Simulation summary

A 2D slab of WSeTe (space group Pnma) (2-layer) was studied in r2SCAN+D3(BJ), where its valence band maximum below the vacuum level equals 4.9 eV.
A sheet of GaSBr (space group Pmmn) (2 layers) was studied in r2SCAN, where its valence band maximum below the vacuum level equals 6.7 eV.